{"compound": "AuCu2GeTe4", "space_group": "I-42m", "method": "PET-MAD-S 1.6 (machine-learned potential)", "elastic constant C44 [GPa]": 30.06, "Poisson's ratio (Hill average)": 0.341, "longitudinal speed of sound in a polycrystal [km/s]": 3.473, "transverse speed of sound in a polycrystal [km/s]": 1.707, "elastic Debye temperature [K]": 189.1}